Calculated properties

r²SCAN predicts that inverse spinel zinc orthostannate in P4_122 has a thermal expansion contribution to the band gap temperature coefficient at room temperature of -0.13 meV/K, an implicit (lattice dilation) part of the zero-point bandgap correction of -38 meV and a thermal expansion (TE) correction to the static-lattice bandgap at room temperature of -60 meV.
r²SCAN predicts that beta-dicalcium silicate in P2_1/c has a temperature derivative of the energy gap at room temperature of -1.65 meV/K, an energy gap shift due to zero-point motion of -892 meV, a band gap renormalization at room temperature of -1180 meV, a thermal shift of the energy gap on going from 0 to 300 K of -288 meV and an isotropic average of the electronic dielectric tensor of 3.10.
r²SCAN predicts that zinc-blende GaN in F-43m has a fixed-lattice el-ph contribution to dE_g/dT at room temperature of -0.31 meV/K, a band gap ZPR at fixed lattice parameters of -182 meV and an electron-phonon renormalization of the band gap at room temperature (fixed lattice) of -235 meV.
r²SCAN predicts that Cu2O in Pn-3m has a thermal expansion contribution to the band gap temperature coefficient at room temperature of 0.00 meV/K, an implicit (lattice dilation) part of the zero-point bandgap correction of -15 meV and a thermal expansion (TE) correction to the static-lattice bandgap at room temperature of -13 meV.
r²SCAN predicts that AgCuGa2Se4 in I-4 has a fixed-lattice el-ph contribution to dE_g/dT at room temperature of -0.03 meV/K, a band gap ZPR at fixed lattice parameters of -27 meV and an electron-phonon renormalization of the band gap at room temperature (fixed lattice) of -24 meV.
r²SCAN gives titanium trisulfide (TiS3) in P2_1/m a fixed-lattice el-ph contribution to dE_g/dT at room temperature of -0.06 meV/K, a band gap ZPR at fixed lattice parameters of -36 meV and an electron-phonon renormalization of the band gap at room temperature (fixed lattice) of -44 meV.
r²SCAN predicts that CdI2-type hafnium disulfide has a fixed-lattice el-ph contribution to dE_g/dT at room temperature of -0.21 meV/K, a band gap ZPR at fixed lattice parameters of -118 meV and an electron-phonon renormalization of the band gap at room temperature (fixed lattice) of -146 meV.
r²SCAN gives CuS3SnY in P2_1/m a fixed-lattice el-ph contribution to dE_g/dT at room temperature of -0.44 meV/K, a band gap ZPR at fixed lattice parameters of -108 meV and an electron-phonon renormalization of the band gap at room temperature (fixed lattice) of -198 meV.